First-principles data

Formula  System  Functional  Remark  Stable charge state (E_F at VBM of monoclinic HfO₂) [e]  Equilibrium charge state q for E_F at the monoclinic HfO₂ CBM [e]
Hf on Si's site near the interface of monoclinic HfO2(001) on amorphous SiO2  a-SiO₂ side, 2.6 Å from interface 2, site with 4 O nearest neighbors  HSE06  one site in one model; shallow levels aren't counted; includes a wider rearrangement of the stack; its depth differs with its charge  2  0.00